First-principles data

Hf6NO [P-31c, No. 163]
functional: DFT-PBEsol
ΔH_f: -1.2 eV per atom

IrAgBi2O8 [P2/m], neutral O vacancy (site 2 of 3), 24-atom cell
functional: DFT (LDA)
electronic density of states near the Fermi level (within about 0.4 eV): 0.492 states/eV per atom